Simulation summary

Within r²SCAN, Mg diffusion by exchange with a vacancy in CMo2 (space group Pbcn) (on Mo's site, paired with a vacancy of Mo, axes a < c < b) is found to have a QB(Mg, TS) from Bader charge analysis of 1.65 e, a μ(Mg) at the transition state of 0 μB, a relaxation volume ΔV_rel at the transition state of -1.0 Å^3 and a shortest Mg–C separation in the transition-state geometry of 2.16 Å.
A Mg dopant on a Ta site (Mg_{Ta}) in N6Ta5 (space group P63/mcm) (the lowest of the inequivalent sites) was studied in r²SCAN, where its Mg Bader charge equals 1.73 e, its μ(Mg) equals 0 μB, its relaxation volume ΔV_rel equals -1.4 Å^3 and its d_min(Mg-N) equals 2.14 Å.
Cleavage through a sheet of Mg on Mo sites in the (100) plane of Mo (space group Im-3m) (2.52 Mg per nm² or 1 per 4 primitive cells of the plane, neutral cell, cut between atomic planes 1.58 Å apart, with Mg on the relaxed surface after cleaving) was studied in r²SCAN (remark: r2SCAN probably overstates the clean faces' magnetism), where its Mg Bader charge equals 1.26 e, its d_min(Mg-Mo) equals 2.912 Å and its height of magnesium relative to the outermost substrate atom equals 0.51 Å.
Within r²SCAN, In on Ga's site next to Mg on Ga's site in beta-Ga2O3 (space group C2/m) (charge -1, on the Ga site with 6 O at 1.94 to 2.07 Å, atom: Mg with 6 O at 1.98 to 2.15 Å, part of the defect) is found to have a QTAIM atomic charge of Mg in the ground state of 1.69 e.
A Na–vacancy defect pair (Na_{Mg}–V_{O}) in rock salt MgO (charge +1, atom: Mg with 5 O at 1.96 to 2.07 Å, 2.3 Å from the defect) was studied in r²SCAN, where its QTAIM atomic charge of Mg in the ground state equals 1.65 e and its Mg Bader charge variation ΔQ with respect to the perfect lattice equals -0.02 e.